Simulation summary

Q: What does harmonic transition-state theory on optB88-vdW//rev-vdW-DF2 give for the reaction Mo(CH2CHCHCH2)* + O* → Mo* + CH2CHCH(CH2)O* on Mo(110) (remark: the same calculation in rev-vdW-DF2 missed its lab check on barriers; the path may rise further; a much lower path may exist; only an estimate, as no saddle converged)?
A: The log10 of the forward rate constant in site⁻¹ s⁻¹ at 200 °C and unit coverages is -18.3, the log10 of the forward rate constant in site⁻¹ s⁻¹ at 300 °C and unit coverages is -12.8, the log10 of the forward rate constant in site⁻¹ s⁻¹ at 400 °C and unit coverages is -9.0 and the log10 of the reverse rate constant in s⁻¹ at 300 °C, per site at unit coverages is 4.3.

Task: estimate the harmonic transition-state theory on optB88-vdW//rev-vdW-DF2 result for the Langmuir–Hinshelwood step cyclo[CH(O)CHCHCHCHCH](a) + O(a) → cyclo[CCHCH(O)CHCHCH](a) + OH(a) over Ru(0001) (remark: the same calculation in rev-vdW-DF2 missed its lab check on barriers).
Answer: log10 of the forward rate constant in site⁻¹ s⁻¹ at 200 °C and unit coverages -5.1, log10 of the forward rate constant in site⁻¹ s⁻¹ at 300 °C and unit coverages -1.9, log10 of the forward rate constant in site⁻¹ s⁻¹ at 400 °C and unit coverages 0.3 and log10 of the reverse rate constant in s⁻¹ at 300 °C, per site at unit coverages 6.7